Simulation summary

SnPtS4 in C2/m | PBE+D3(BJ) | average interlayer spacing 5.424 angstrom
arsenic(III) selenide in C2/m | PBE+D3(BJ) | average interlayer spacing 6.567 angstrom